## the reaction H2* + Cl* → HCl* + H* on Si-terminated tetragonal MoSi2(112) precovered with 8.1 Cl per nm², 1.24 nm² cell
RPBE//rev-vdW-DF2 results
remark: the surface itself rearranges; the layer rearranges into a lower form than its reference; the layer has a lower arrangement that the search missed; may include a further rebuilding of the surface
activation barrier from the separately adsorbed reactants: 1.39 eV
reverse activation barrier from the separately adsorbed products: 1.82 eV

## reaction of adsorbed cyclo[C(CHO)CHCHCHCH] with adsorbed O to adsorbed cyclo[C(CO)CHCHCHCH] and OH on Rh(100)
optB88-vdW//rev-vdW-DF2 results
remark: the same calculation in rev-vdW-DF2 missed its lab check
activation barrier from the separately adsorbed reactants: 0.94 eV

## reaction Hf(CH₃O)* + H* → Hf* + CH₃OH* on Hf/N-terminated HfN(100)
r2SCAN+rVV10//rev-vdW-DF2 results
remark: the same calculation in rev-vdW-DF2 missed its lab check; the saddle is only one stage's, and another may be higher; DFT didn't follow the whole path
activation barrier from the separately adsorbed reactants: 2.85 eV

## elementary step Al(CH₃)₃(ads) + ZrI₄(ads) → Al(CH₃)₃I(ads) + ZrI₃(ads) on Al-terminated D0_23 ZrAl₃(110)
optB88-vdW//rev-vdW-DF2 results
remark: the same calculation in rev-vdW-DF2 missed its lab check; close to its periodic image, so may depend on the cell's size; the path's real top is probably higher; only an estimate, as no saddle converged
activation barrier from the separately adsorbed reactants: 1.69 eV

## the reaction Ru(EtCp)(dmpd)* + O* → Ru(EtCp)* + CH3C(CH2)CHC(CH3)CH2O* on Ru(10-11), dmpd: 2,4-dimethylpentadienyl
r2SCAN+rVV10//rev-vdW-DF2 results
remark: the same calculation in rev-vdW-DF2 missed its lab check; only an estimate, as no saddle converged
activation barrier from the separately adsorbed reactants: 0.61 eV

## Pt(acac)2(ad) + O(ad) → Pt(CH₃C(O)CHC(CH₂)O)(acac)(ad) + OH(ad) on the (111) face of platinum, acac: acetylacetonate
rev-vdW-DF2 results
remark: this method missed its lab check; the barrier may be too low, as DFT didn't follow the whole path
activation barrier from the separately adsorbed reactants: 0.86 eV

## reaction ScI3* + SiCl3* → ScI2* + SiCl3I* on Sc/Si-terminated ScSi(010) (axes c < a < b)
optB88-vdW//rev-vdW-DF2 results
remark: the same calculation in rev-vdW-DF2 missed its lab check; close to its periodic image, so may depend on the cell's size; only an estimate, as no saddle converged; a reactant or product has no intact minimum; further bonds break past the saddle
activation barrier from the separately adsorbed reactants: 0.62 eV

## the reaction Ta((CH3)3CN)(N(CH3)2)N* + H* → Ta((CH3)3CN)N* + HN(CH3)2* on N-terminated ε-TaN(10-11)
r2SCAN+rVV10//rev-vdW-DF2 results
remark: the same calculation in rev-vdW-DF2 missed its lab check; the saddle is only one stage's, and another may be higher; DFT didn't follow the whole path
activation barrier from the separately adsorbed reactants: 2.59 eV

## Langmuir–Hinshelwood step TiCl* + H* → Ti* + HCl* on the Si/Ti-terminated (0001) face of Ti₅Si₃
optB88-vdW//rev-vdW-DF2 results
remark: the same calculation in rev-vdW-DF2 missed its lab check; the program warned about an electronic state; the path's real top is probably higher; probably too high; only an estimate, as no saddle converged
activation barrier from the separately adsorbed reactants: 3.45 eV

## Ir(CH₂CHCH₂)₃* + O* → Ir(CH₂CHCH₂)₂* + CH₂CH(CH₂)O* step on the (100) surface of Ir
optB88-vdW//rev-vdW-DF2 results
remark: the same calculation in rev-vdW-DF2 missed its lab check; only an estimate, as no saddle converged
activation barrier from the separately adsorbed reactants: 0.29 eV

## adsorbed WCl₆ reacting with adsorbed Si to give adsorbed WCl₅ plus adsorbed SiCl on the Si-terminated (112) surface of tetragonal WSi₂ precovered with 14.5 Si per nm², 1.24 nm² surface supercell
r2SCAN+rVV10//rev-vdW-DF2 results
remark: the same calculation in rev-vdW-DF2 missed its lab check on clean surfaces' barriers; the layer rearranges into a lower form than its reference; an adsorbed state may be short-lived; the surface itself rearranges; the search may have missed a lower arrangement of the layer
activation barrier from the separately adsorbed reactants: 1.09 eV

## the reaction CuI* + Al* → AlI* + Cu* on Al/Cu-terminated θ-CuAl2(101)
r2SCAN+rVV10//rev-vdW-DF2 results
remark: the same calculation in rev-vdW-DF2 missed its lab check
activation barrier from the separately adsorbed reactants: 0.52 eV

## reaction Mo(PhEt)2* + O* → Mo(cyclo[C(CHCH3)CHCHCHCHCH])(PhEt)* + OH* on Mo(111), PhEt: ethylbenzene
optB88-vdW//rev-vdW-DF2 results
remark: the same calculation in rev-vdW-DF2 missed its lab check; an adsorbate's ring lies on the surface, and has nearly left its metal
activation barrier from the separately adsorbed reactants: 0.80 eV

## Al(CH₃CH(CH₂)CH₃)3(ad) + RuCl₄(ad) → Al(CH₃CH(CH₂)CH₃)3Cl(ad) + RuCl₃(ad) on RuAl(110) (Al/Ru-terminated)
r2SCAN+rVV10//rev-vdW-DF2 results
remark: the same calculation in rev-vdW-DF2 missed its lab check; only an estimate, as no saddle converged; the slab's lower magnetic state isn't used; further bonds break past the saddle
activation barrier from the separately adsorbed reactants: 1.93 eV

## the reaction SiH4* + F* → SiH3* + HF* on Si-terminated Mo3Si(110) precovered with 17.7 F per nm², 1.35 nm² cell
RPBE//rev-vdW-DF2 results
remark: the surface itself rearranges; it may split as it lands; the layer rearranges into a higher form than its reference, and a lower one may exist; only an estimate, as no saddle converged
activation barrier from the separately adsorbed reactants: 2.68 eV

## reaction Ti(CH₃)Cl₃* + AlCl₃* → Ti(CH₃)Cl₂* + AlCl₄* on the Al-terminated Al₃Ti(110) surface
optB88-vdW//rev-vdW-DF2 results
remark: the same calculation in rev-vdW-DF2 missed its lab check; further bonds break past the saddle
activation barrier from the separately adsorbed reactants: 0.84 eV

## reaction NiCl2* + SiCl3* → NiCl* + SiCl4* on Ni/Si-terminated NiSi(010) (axes b < a < c)
RPBE//rev-vdW-DF2 results
activation barrier from the separately adsorbed reactants: 0.73 eV

## reaction Ti(N(CH3)2)3(Cp)* + H* → Ti(N(CH3)2)3* + CpH* on Si/Ti-terminated C54-TiSi2(131) (axes a < b < c)
rev-vdW-DF2 results
remark: this method missed its lab check; an adsorbate's ring lies on the surface, and has nearly left its metal; only an estimate, as no saddle converged
activation barrier from the separately adsorbed reactants: 0.36 eV